Q: What does HSE06 give for the (Vac$_\text{O}$–Sc$_\text{Hf}$) defect complex in hafnium dioxide (space group Pca2$_{1}$) (charge +2, spin 1/2, on the O site with 3 Hf at a mean 2.10 Å, about C1 symmetry, nucleus: Hf with 7 O at 2.09 to 2.20 Å, 2.15 Å from the atom with the most spin) (remark: the electron may be partly the host's own)?
A: The net spin on the atom (in its Voronoi cell) is -0.011 electrons, the net s spin on the atom (in its PAW sphere) is -0.001 electrons, the net p spin on the atom (in its PAW sphere) is -0.001 electrons and the net d spin on the atom (in its PAW sphere) is -0.011 electrons.